Computed values

- Cd2SeTe(100) (space group Pmn2_1), t_film = 4.4 Å: r2SCAN ionization potential 5.97 eV
- Al4N3P (space group P-43m), point defect Ar_i^{0}, 64-atom supercell, elemental reference states: PBEsol (remark: doubtful: the cells may differ in a second way, such as a distortion that only some of them made, so their differences needn't come from the stated change) formation energy -0.04 eV
- TiTaSi4 (space group C2/m): WC (remark: doubtful: it includes the strain energy of another functional's geometry) formation energy -0.50 eV per atom
- rock-salt TiN: PW91 density of states within about 0.2 eV of the Fermi level 0.410 states/eV per atom, mean Fermi velocity 7.208 10⁵ m/s
- MgLu2Ga(110) (space group Fm-3m), t_film = 7.5 Å: PBEsol density of states within about 0.2 eV of the Fermi level 0.757 states/eV per atom
- ScAlN2(11-20) (space group R-3m), t_film = 7.6 Å: LDA ionization potential 4.02 eV
- Cs2SnCl6(111) (space group Fm-3m), t_film = 11.5 Å: PET-MAD-S 1.6 (machine-learned potential) surface energy 0.09 J/m²
- AlBSb2(11-20) (space group R3m), t_film = 8.0 Å: PBEsol surface energy 0.54 J/m²